Simulation summary

| Compound | Case | Method | Remark | Result |
|---|---|---|---|---|
| NiAl(110) on LaGaO3(120) (orthorhombic perovskite structure) | - | r2SCAN+rVV10 with HSE06 band edges | - | electron barrier 2.36 eV |
| Fd-3m ZrW2(110) on F-43m GaP(110) | - | r2SCAN+rVV10 | - | shortest distance across 2.37 Å; interface dipole -0.99 eV |
| TiSi2(001) [Cmcm]/InGaZnO4(11-20) junction | - | r2SCAN+rVV10 | this method failed a lab check: work of separation | work of separation 1.60 J/m² |
| interface between Lu3Ga and a-Al2O3 | - | r2SCAN with HSE06 band edges | a learned potential made the glass; doubtful | hole barrier 4.955 eV |
| substitutional Mg on the Al, Ga or In site at the In0.5Al0.5P/In0.5Ga0.5P(001) heterointerface | 0.78 × 10¹⁴ atoms per square centimeter | r2SCAN meta-GGA | - | segregation energy (from the interior of In0.5Ga0.5P) 0.04 eV; segregation energy (from the interior of In0.5Al0.5P) -0.13 eV |
| WIr3 on Si(110) | - | r2SCAN with HSE06 band edges | this method failed its lab check | electron barrier 0.47 eV; hole barrier 0.65 eV |
| Zr(0001)/Ge2As2Te5(0001) junction | - | r2SCAN+rVV10 | this method failed a lab check: work of separation | work of separation 2.17 J/m² |
| B in place of Si at the interface of SiO2 on Si(111), graded model | 0.49×10¹⁴ per cm² | r2SCAN meta-GGA | a nearly equal site gives another shift; includes band bending; an idealized interface; this method failed its lab check | potential step from the dopant (rise of SiO2's bands against Si's) 0.20 eV |